First-principles data

| Crystal | Symmetry | Case | Functional | Result |
|---|---|---|---|---|
| Cd3SnSe4 | I-42m | +2% uniaxial strain along [100] | mBEEF | strain energy E$_s$ 0.647 meV per atom; uniaxial stress σ (positive in tension) 0.391 GPa |
| Ga$_4$In$_2$PSb$_5$ | P3m1 | -1.2% biaxial strain in the (11-20) plane | DFT (PBEsol) | strain energy E$_s$ 2.603 meV per atom; mean in-plane stress (negative in compression) -1.192 GPa |